First-principles data

| formula | system | functional | remark | ΔEB(Zn 2p) with respect to the pristine-film Zn average [eV] |
|---|---|---|---|---|
| amorphous indium zinc oxide with an atomic In:Zn ratio of 1:2 | Zn atom (neighbours O at 1.95, 1.96, 1.99 and 1.99 Å; nearest metal Zn at 2.91 Å), defect-free, quenched sample 7 | r2SCAN ΔSCF | not checked against measurements; a learned potential made the glass | -0.16 |